B for Si in plane 1 (site 5, with 1 Ti and 4 Si as neighbours) at a contact of amorphous Ti0.50Si0.50 on Si, wide sample 6 / r²SCAN (our DFT code, on VASP's structure) / ΔE_seg (bulk reference): -0.6 eV / ΔSBH for electrons: 0.099 eV
Ga-for-Si substitution in layer 2 of a-Ti0.50Si0.50/Si interface sample 14 (site 3, NN: 2 Ti + 4 Si) / r²SCAN (VASP, relaxed) / ΔE_seg (bulk reference): -1.36 eV / ΔSBH for electrons: 0.100 eV / dopant-induced volume change ΔV: 0.877 Å^3
P-doped a-Ti0.50(Si,Ge)0.50/Si0.5Ge0.5 interface (sample 3, dopant on Si site 1 in layer 1, coordination 1 Ti + 1 Ge + 2 Si) / HSE06 (VASP, unrelaxed, k points: 2) / ΔE_seg (bulk reference): -1.16 eV / ΔSBH for electrons: -0.215 eV
Si-site As at the junction of amorphous Ti0.50(Si,Ge)0.50 with Si0.5Ge0.5 (sample no. 12, layer 3, site no. 2, local environment: 2 Ge, 2 Si) / r²SCAN (our DFT code, on VASP's structure, k points: 4, spin orbit: False) / ΔE_seg (bulk reference): -0.67 eV / ΔSBH for electrons: -0.850 eV